Simulation summary

1. YVO₄ in I4₁/amd, +1.5% [001]/[100] shear strain: r²SCAN+D3(BJ) strain energy 0.460 meV atom⁻¹, stress in shear 0.744 GPa
2. stannite Cu₂ZnGeS₄, ε = +2.4% along [001], all other strain components zero: MACE-MPA-0+D3(BJ) (machine-learned potential) strain energy 3.300 meV atom⁻¹, uniaxial stress (tension positive) 2.371 GPa
3. LaYO₃ in P3̄m1, uniaxially strained by +1% along [0001]: r2SCAN strain energy 0.430 meV atom⁻¹, uniaxial stress (tension positive) 1.103 GPa
4. Al2GeS in I-42d, -1.5% biaxial strain in the (110) plane: r2SCAN strain energy 4.679 meV atom⁻¹, avg. in-plane stress (+ = tension) -2.312 GPa